Formula  Case  Method  Remark  Mean bond length of nitrogen with 3 cation neighbours on the face of higher vacuum level E_vac [Å]  Average Bader charge of N bonded to 3 cations at the surface with the higher vacuum level [e]  Mean bond length of oxygen with 2 cation neighbours on the face of higher vacuum level E_vac [Å]  Average Bader charge of O bonded to 2 cations at the surface with the higher vacuum level [e]  Mean bond length of oxygen with 3 cation neighbours on the face of higher vacuum level E_vac [Å]  Average Bader charge of O bonded to 3 cations at the surface with the higher vacuum level [e]
a free-standing (100) film of 6 cation layers cut from rutile (P42/mnm) TiO2  2×2 cell, with 1 × (3 O replaced by 2 N) on each face per 54 Å² cell  r²SCAN+rVV10  not checked against measurements  1.89  -1.37  1.83  -1.10  2.00  -1.21